Computed values

Formula & Space group & System & Method & Remark & Result \\
\hline
Li$_{4}$Nb$_{3}$Mn$_{3}$Te$_{2}$O$_{16}$ & Cm & neutral antisite manganese on the lithium sublattice (Mn$_{\mathrm{Li}}$) (site 4 of 4), 28-atom host supercell & r²SCAN & not the ground state & mean outward shift of the defect site's first shell of neighbours 0.003 Å; largest shift of a host atom 0.203 Å \\
β-germanium(IV) nitride & P6$_{3}$/m & (0001) slab, 4.7 Å thin film & PBE & - & mean distance to the nearest neighbour 1.816 Å; distance between the film's outermost nuclei 3.852 Å; shortest distance between two atoms 1.762 Å \\
ordered SrS$_{0.25}$Se$_{0.75}$ & R$\bar{3}$m & - & PBE & - & theoretical widest gap near the Fermi level 2.618 eV; theoretical gap between filled and empty levels 2.618 eV \\
PTeAsSe$_{2}$ & Cm & 2D slab, 1-layer slab & HSE06@PBE & doubtful: the k-points may have missed a band edge, or a crossing of bands & theoretical band gap 0.63 eV \\